Simulation summary

Crystal & System & Functional & Remark & Result \\
\hline
organosilicate glass (SiCOH) with two methyl groups to three Si (modelled as Si27C18O45H54) & one HF molecule & transition-state theory on r2SCAN on r2SCAN+rVV10 geometries & not checked against measurements; the glass is a bond-switching model; may hold only below about 10^3 Pa; uncertain by an order of magnitude or more; a real film may be far more permeable; in some cells what the saddle joins is unconfirmed, or a lower path may be missing, or the top is approximate, as no saddle converged, or the gas only turns or shifts at the saddle, or one of the path's saddles is unconfirmed, so the barrier may be too low & log10 of the permeability in mol/(m s Pa) (dilute gas, 25 °C, median over 5 cells) -12.0 \\
Si36N22C28H54 model of a-SiCN:H at 39 at% H & one HF molecule, at the migration bottleneck of one glass model, centred 2.38 Å from the nearest atom before gas insertion, tightest contact 1.96 Å from guest H to host H & transition-state theory on r2SCAN+rVV10 & not checked against measurements; the glass is a bond-switching model; may hold only below about 10^-1 Pa; for the intact gas, which may also react with the glass; the barrier is only a lower bound for its path; the top is approximate, as no saddle converged; uncertain by an order of magnitude or more; a real film may be far more permeable & log10 of the permeability in mol/(m s Pa) (that cell's, dilute gas, 25 °C) -9.5 \\
borophosphosilicate glass with three B and two P to 14 Si (modelled as Si28B6P4O75) & one HCl molecule & transition-state theory on PBE0-D3(BJ) on r2SCAN+rVV10 geometries & not checked against measurements; the glass is a bond-switching model; for the intact gas, which may also react with the glass; uncertain by an order of magnitude or more; a real film may be far more permeable; in some cells the gas reacts beyond the saddle, or the top is approximate, as no saddle converged & log10 of the permeability in mol/(m s Pa) (dilute gas, 200 °C, median over 5 cells) -27.0; log10 of the permeability in mol/(m s Pa) (dilute gas, 400 °C, median over 5 cells) -23.5; log10 of the permeability in mol/(m s Pa) (dilute gas, 900 °C, median over 5 cells) -20.0 \\
Si4O5N2 in the amorphous state & one CH4 molecule & transition-state theory on r2SCAN on r2SCAN+rVV10 geometries & not checked against measurements; a learned potential made the glass; uncertain by an order of magnitude or more; a real film may be far more permeable & log10 of the permeability in mol/(m s Pa) (dilute gas, 25 °C, median over 5 cells) -70.9; log10 of the permeability in mol/(m s Pa) (dilute gas, 200 °C, median over 5 cells) -50.3; log10 of the permeability in mol/(m s Pa) (dilute gas, 400 °C, median over 5 cells) -39.9; log10 of the permeability in mol/(m s Pa) (dilute gas, 900 °C, median over 5 cells) -29.2 \\
SiO2 (amorphous, low density) & one H2 molecule & transition-state theory on rev-vdW-DF2 on r2SCAN+rVV10 geometries & not checked against measurements; the glass is a bond-switching model; may be far too high, as there is hardly a barrier; uncertain by an order of magnitude or more; a real film may be far more permeable; in some cells the top is approximate, as no saddle converged, or one of the path's saddles is unconfirmed, so the barrier may be too low & log10 of the permeability in mol/(m s Pa) (dilute gas, 25 °C, median over 5 cells) -12.5; log10 of the permeability in mol/(m s Pa) (dilute gas, 200 °C, median over 5 cells) -12.3; log10 of the permeability in mol/(m s Pa) (dilute gas, 400 °C, median over 5 cells) -12.1; log10 of the permeability in mol/(m s Pa) (dilute gas, 900 °C, median over 5 cells) -11.9 \\
non-crystalline SiOCN with 11 atom % H (represented by Si40O40N18C10H14) & one Ar atom, bottleneck ring of one model cell (11 Si, 2 C, 2 N, 7 O), center-to-nearest-atom distance 2.28 Å in the undisturbed glass, minimum contact distance 2.42 Å (Ar···H) & transition-state theory on r2SCAN+rVV10 & not checked against measurements; the glass is a bond-switching model; uncertain by an order of magnitude or more; a real film may be far more permeable & log10 of the permeability in mol/(m s Pa) (that cell's, dilute gas, 200 °C) -17.1; log10 of the permeability in mol/(m s Pa) (that cell's, dilute gas, 400 °C) -16.2 \\
hydrogenated amorphous silicon carbonitride (SiCN:H) with 21% H (modelled as Si46N32C26H28) & one Xe atom, at one cell's bottleneck, centred 2.21 Å from the nearest atom of the undisturbed glass, closest contact Xe to H 2.54 Å & transition-state theory on r2SCAN+rVV10 & not checked against measurements; the glass is a bond-switching model; bonds of the glass change; the gas only turns or shifts at the saddle; uncertain by an order of magnitude or more; a real film may be far more permeable & log10 of the permeability in mol/(m s Pa) (that cell's, dilute gas, 25 °C) -90.8; log10 of the permeability in mol/(m s Pa) (that cell's, dilute gas, 200 °C) -62.6; log10 of the permeability in mol/(m s Pa) (that cell's, dilute gas, 400 °C) -48.3 \\
amorphous organosilicate dielectric (SiCOH) with a CH2 bridge fraction of 0.25 (model composition Si32C16O48H32) & one Kr atom & transition-state theory on rev-vdW-DF2 on r2SCAN+rVV10 geometries & not checked against measurements; the glass is a bond-switching model; uncertain by an order of magnitude or more; a real film may be far more permeable & log10 of the permeability in mol/(m s Pa) (dilute gas, 200 °C, median over 5 cells) -25.5; log10 of the permeability in mol/(m s Pa) (dilute gas, 400 °C, median over 5 cells) -22.0 \\